DFT results

The (211) face of diplatinum silicide (space group I4/mmm) (outer planes as cut: Si/Pt/Pt/Si at depths of 0.0/0.4/1.3/1.7 Å, axes: 4.0 × 4.0 × 6.0 Å) was studied in optB88-vdW//rev-vdW-DF2 (remark: not checked against measurements), where its surface energy per unit area (at mid-range chemical potentials) equals 1.75 J m⁻².
One impact of a neutral 25 eV Ar atom on MoS2 monolayer (incident along the normal, aimed at a point 0.1 Å from the highest Mo atom, on a line that passes 1.77 Å from S at the top and 1.80 Å from S at the top, slab at 0 K) was studied in r2SCAN molecular dynamics (remark: one trajectory, not a mean), where its maximum depth reached by the incident Ar (zero at the highest slab atom, positive into the slab) equals -0.16 Å, its minimum projectile–Mo distance along the trajectory equals 1.84 Å, its minimum projectile–S distance along the trajectory equals 2.04 Å, its maximum S recoil energy in the slab equals 4.29 eV and its maximum Mo recoil energy in the slab equals 3.06 eV.
Within DD-PBE0 on r2SCAN geometries, an extra Zn atom in FSG dielectric (SiOF) (7% F) (charge 0 e, most stable site in each amorphous cell, cell-averaged) (remark: not checked against measurements; the glass is a bond-switching model) is found to have an incorporation energy relative to an isolated Zn atom of 0.16 eV.
An In atom (bonded to 5 O and 1 H; to 6 O without the defect; 2.01 Å from the defect) at interstitial H (charge -1; as H on metal; nearest metals In at 1.9 Å, In at 2.0 Å, Zn at 3.1 Å, Zn at 3.2 Å and In at 3.3 Å) in non-crystalline In–Ga–Zn oxide with [In]:[Ga]:[Zn] = 2:1:2 was studied in DFT-r2SCAN (remark: not checked against measurements; a learned potential made the glass; the structure isn't a minimum in HSE06; usually not the lowest form at this charge; without the cell's charged background, about 0.2 eV higher per unit of positive charge; with the core hole its sign may differ), where its initial-state ΔBE(In 1s) vs. the In mean in the defect-free film equals -0.29 eV and its initial-state chemical shift of the In 1s XPS binding energy from the same atom's defect-free value equals 0.22 eV.
A Ga atom (neighbours O at 1.85, 1.92, 1.93 and 2.03 Å; H at 1.67 Å; nearest metal Zn at 2.84 Å; 1.67 Å from the defect) at interstitial H (charge -1; as H on metal; nearest metals Ga at 1.7 Å, Zn at 1.7 Å, Ga at 2.5 Å, Zn at 2.7 Å and Ga at 3.0 Å) in amorphous In-Ga-Zn oxide (In:Ga:Zn = 1:2:1) was studied in DFT-r2SCAN (remark: not checked against measurements; a learned potential made the glass; usually not the lowest form at this charge; includes a lasting rearrangement of the glass; without the cell's charged background, about 0.2 eV higher per unit of positive charge; with the core hole its sign may differ), where its initial-state ΔBE(Ga 1s) vs. the Ga mean in the defect-free film equals 0.36 eV and its initial-state chemical shift of the Ga 1s XPS binding energy from the same atom's defect-free value equals 0.29 eV.
a near-interface Si dangling-bond defect backed by one N and two C at nitrided SiO2 on 4H-SiC(11-20) (0.6 Å into the 4H-SiC from interface 1, total charge 0, reaction: Si-H + HF → Si-F + H2) was studied in r2SCAN+rVV10 + transition-state theory with a kT/h prefactor (remark: one path at one site in one model; not checked against measurements), where its log10 of the ZPE-corrected forward rate constant in s⁻¹ at 125 °C equals -0.6 and its log10 of the ZPE-corrected forward rate constant in s⁻¹ at 400 °C equals 5.1.
Ru on In's site in InAl7N8 (space group Cm) (an ordered alloy) was studied in r2SCAN with HSE06 band edges (remark: less sure for a partly filled d or f shell; a charge may not be stable; the host's gap may be too narrow), where its trap level Et − Ev (-/2-) equals 4.29 eV and its trap depth Ec − Et (-/2-) equals 0.24 eV.
CaPd2P2 (space group I4/mmm) was studied in DFT-PBEsol (remark: not checked against measurements), where its Fermi surface area (both spin channels included) equals 23.6 Å⁻², its vF (Fermi-surface average) equals 6.80 ×10⁵ m/s and its electronic density of states at the Fermi energy, N(EF) equals 0.357 states/(eV atom).
Within PBE0-D3(BJ)//ωB97X-D3(BJ), the gas-phase dissociative ionization e⁻ + BH(NEt2) → B(NEt2) + H⁺ + 2 e⁻ (remark: not checked against measurements) is found to have an Eth (thermochemical, 0 K) of 16.75 eV.
Ru(acac)2(CO)2 adsorbed on Ru(10-15) (acac: acetylacetonate) was studied in rev-vdW-DF2 (remark: some starts fell apart, so it may be short-lived), where its shortest bond from adsorbate Ru to surface Ru equals 3.06 Å, its shortest adsorbate-to-substrate C–Ru bond distance equals 2.03 Å, its shortest adsorbate-to-substrate O–Ru bond distance equals 2.08 Å, its maximum C–C bond distance in the adsorbate equals 1.51 Å, its longest Ru-O bond length in the adsorbate equals 2.30 Å and its longest C-O bond length in the adsorbate equals 1.37 Å.
Within DD-r2SCAN, Re on Zr's site in monoclinic ZrO2 (space group P21/c) (net spin 1 μB at charge -2 and 0 μB at charge -3) (remark: one charge is never the lowest (negative U); the spin is unsure; one vibration describes it poorly; the host also self-traps holes; such values missed their lab check) is found to have a spectral width of the emission at T = 0 K (h⁺ capture, initial q = -3) of 0.39 eV.
Within HISS, an O vacancy in amorphous In-Ga-Zn oxide (In:Ga:Zn = 3:1:1) (168-atom sample no. 6, Fermi level at the conduction band minimum, against ½O2) (remark: a learned potential made the glass; not checked against measurements) is found to have a sum of the lowest formation energy and the long-range migration barrier, charge +2 of 4.35 eV.
an isolated pair of neutral Cl and La atoms (lowest electronic state found, relative to the separate atoms) was studied in scalar-relativistic r2SCAN (remark: not checked against measurements), where its interaction energy at a separation of 0.6 Å equals 942.9 eV, its interaction energy at a separation of 0.7 Å equals 567.2 eV, its interaction energy at a separation of 0.8 Å equals 366.9 eV and its interaction energy at a separation of 0.9 Å equals 245.6 eV.
the product complex of the gas-phase protolysis RuCp2 + HCl → RuCpCl + CpH (multiplicity: singlet) was studied in PW6B95-D3(BJ)//ωB97X-D3(BJ) (remark: not checked against measurements), where its relative enthalpy ΔH at 298 K (isolated reactants taken as zero) equals 53.8 kJ mol⁻¹.
Within transition-state theory on rev-vdW-DF2//r2SCAN+rVV10, bis(acetylacetonato)dioxomolybdenum adsorbed on AlN(0001) with three NH2 and one NH3 per four surface Al atoms (1.00 nm² supercell, gas pressure 10 Pa) (remark: not checked against measurements; crowded by its periodic images; the polar slab has an unscreened field) is found to have a log10(θ) at adsorption-desorption equilibrium for the intact molecule, 250 °C, reactions ignored of -7.3.
Within RPA@PBEsol//r2SCAN+rVV10, HF on the hydroxylated (111) surface of cubic bixbyite In2O3, 3.4 bridging OH nm⁻² (molecular adsorption, coverage 0.56 nm⁻²) (remark: not checked against measurements; at best metastable, as a reacted form is lower in r2SCAN+rVV10) is found to have an energy of adsorption, negative when adsorption is favorable of -0.76 eV.